| Crystal | Space group | System | Method | Remark | Result |
|---|---|---|---|---|---|
| reaction Co(tmeda)Cl2* → Co(tmeda)Cl* + Cl* on Co/Si-terminated CoSi(100) precovered with 14.1 Si per nm² | - | 1.56 nm² cell, tmeda: tetramethylethylenediamine | optB88-vdW//rev-vdW-DF2 | the same calculation in rev-vdW-DF2 missed its lab check on clean surfaces' barriers; the surface itself rearranges; an adsorbed state may be short-lived | ETS − EIS, with the adsorbed reactant as initial state 0.05 eV |
| amorphous HfO2 with 6.7 F atoms/nm² | - | C atom (bonded to 3 H and C; C-C 1.53 Å) of intact adsorbed Ru(EtCp)2, adsorbate coverage of 0.84 per nm² | r²SCAN on r²SCAN+rVV10 geometries | one small patch, and a learned potential made the glass; the surface is metastable, as it has a lower form | Q_Bader of C (ground state) 0.00 e; Bader charge on core-ionised C, counting the hole's positive charge -1.15 e; Bader electrons gained by the adsorbate upon core-hole creation (overestimates the charge transfer) 0.07 |
| Hf impurity at the Σ5 (210)[001] symmetric tilt grain boundary in face-centered cubic Rh | - | most energetically favourable site, 1 impurity atom per 0.81 nm² | DFT (r2SCAN) | - | solute-to-nearest-Rh distance for the Hf solute 2.67 Å; Hf solute charge from Bader analysis 1.81 e; hafnium solute atomic volume from Voronoi analysis 16.1 Å³ |
| IrAl | Pm-3m | Sc migration by the vacancy mechanism, on Ir's site, paired with a vacancy of Ir | optB86b-vdW on r²SCAN geometries | not checked against measurements; may not be converged with the cell's size | solute–vacancy binding energy (positive = attractive) 0.28 eV |
| amorphous In-Ga-Zn-O (In:Ga:Zn = 2:1:3) | - | In atom (bonded to 5 O at 2.05 to 2.52 Å), undefected host, quenched structure no. 5 | DFT (r2SCAN) | such values missed their lab check, which had only other elements; a learned potential made the glass; the sign means little, as η is near 1 | ¹¹⁵In NQCC (C_Q) 210 MHz; EFG asymmetry parameter η 0.92 |
| wurtzite GaN | - | (Cd_{Ga}–Mg_{Ga}) defect complex, charge 0, spin 1, about Cs symmetry, nucleus: Cd with 4 N at 2.12 to 2.21 Å, part of the defect, 2.21 Å from the atom with the most spin | DD-PBE0 on HSE06 geometries | - | ∫(ρ↑ − ρ↓) dV over the atom's Voronoi cell 0.080 electrons |
| amorphous GaZnO_x (Ga/Zn = 1/2) | - | Zn atom (bonded to 4 O at 1.90 to 2.15 Å), undefected host, quenched structure no. 7 | HSE06 on r²SCAN geometries | such values missed their lab check; a learned potential made the glass | electric quadrupole interaction constant C_Q(⁶⁷Zn) -23.9 MHz |
| 3R-MoS2 | No. 160 | Li_{i} center, μi = μi(pure element) for every species | r²SCAN+rVV10 with HSE06 band edges | a lower state may be missing; not checked against measurements | defect formation energy E^f for a mid-gap Fermi level -1.28 eV; thermodynamically stable charge state at EF = E_VBM + Eg/2 1 e |
| bare AlN (10-10) substrate | - | surface Al atom (bonded to 4 N; level with the adsorbate-free surface's top heavy atom) beside reacted F2 (split into 2 × F (on Al)), adsorbate coverage of 1.08 per nm² | HSE06 ΔSCF on r²SCAN+rVV10 geometries | its lab check passed, but had no case like this; other products may be lower | Al 2p3/2 core-level shift with respect to the substrate line 0.35 eV |
| Be-doped InAlP2 (P-4m2, 3.12% of Al sites substituted, 3.4×10²⁰ cm⁻³) | - | atomically ordered alloy, neutral dopants on a regular lattice, r2SCAN cell of the dopant-free crystal, SOC off | TASK on r²SCAN geometries | the same calculation in HSE06 missed its lab check | c-axis optical mass m*_opt (undoped host, rigid bands, same hole concentration) 0.680 m0; Drude optical mass transverse to c for the rigid valence bands of the undoped host with the same number of holes 0.540 m0 |
| Al3Ir | P63/mmc | free-standing 0.46 nm thick (10-10) film, 4 atomic layers, both faces Al-terminated, 300 K, current along [1-210] | DFT (r2SCAN) | not checked against measurements; partly reconstructed from the ideal cut | ballistic conductance per unit width G/W 3.61 G₀/nm; Sharvin conductance per unit cross section GSh/A 0.605 ×10¹⁵ S/m²; ballistic conductance per unit area normalised by its bulk value 2.58; relative conductivity σ/σ_bulk (constant-τ approximation, same τ for both) 2.71 |
| amorphous GaZnO_x (Ga/Zn = 2/1) | - | Zn atom (bonded to 4 O; 2.63 Å from the defect) at interstitial H (charge -1; as H on metal; nearest metals Ga at 1.6 Å, Ga at 2.5 Å, Zn at 2.6 Å, Ga at 2.9 Å and Ga at 3.1 Å) | HSE06 on r²SCAN geometries | such values missed their lab check; a learned potential made the glass; usually not the lowest form at this charge | electric quadrupole interaction constant C_Q(⁶⁷Zn) 11.5 MHz |